Q: What does ωB97M(2) with measured sublimation enthalpies give for the reaction Co(CH2CHCH2)(CO)3(g) + 1/2 CH3CH2OH(g) → Co(s) + 3/2 CH2CCH2(g) + 1/2 CH3CHO(g) + 3/2 CO2(g) (remark: the same calculation in ωB97M-V missed its lab check)?
A: The reaction enthalpy at 298 K is 3.81 eV.